Calculated properties

Crystal; Symmetry; Functional; Result
Dy2TiO5; Pnma; DFT-r2SCAN; "effective hole mass parallel to b 1.4 m₀; c-axis hole effective mass 1.4 m₀"
Rb2PuBr4F2; P-1; r2SCAN+U; local magnetic moment on Pu 3.49 μB
MgCu8Sn3; P3m1; DFT-r2SCAN; "minimum Cu–Cu interatomic distance 2.49 Å; NN Cu–Sn separation 2.79 Å; NN Mg–Cu separation 2.85 Å"
Pt9Ag3B5; P-62m; DFT-r2SCAN; calculated E_g^SOC 0.00 eV
Sc2AsP; P4/mmm; DFT-r2SCAN; ρλ along the worst axis 63.5 ×10⁻¹⁶ Ω m²
PtAgAu3; C2/c; DFT-r2SCAN; "plasma frequency 6.32 eV; rms Fermi velocity ⟨v_F²⟩^(1/2) 9.61 ×10⁵ m/s; resistivity–mean free path product (ρλ) 12.2 ×10⁻¹⁶ Ω m²; lowest Drude plasma frequency 5.66 eV; Drude plasma energy (maximum over directions) 6.87 eV; product of bulk resistivity and mean free path (ρ_0λ) along the optimal axis 10.3 ×10⁻¹⁶ Ω m²"
C24H20N2O10; P1; r2SCAN+rVV10; "mean atoms-in-molecules (AIM) charge on C 0.41 e; mean atoms-in-molecules (AIM) charge on H 0.26 e; mean atoms-in-molecules (AIM) charge on O -1.24 e; mean atoms-in-molecules (AIM) charge on N -1.36 e"
NpRu2Si2; I4/mmm; DFT-r2SCAN; "volume-specific absorption cross-section σ_abs/V of a small sphere in H₂O (400–700 nm) 16 μm²/μm³; volume-specific absorption cross-section σ_abs/V of a small sphere in H₂O (700–1350 nm) 6.9 μm²/μm³"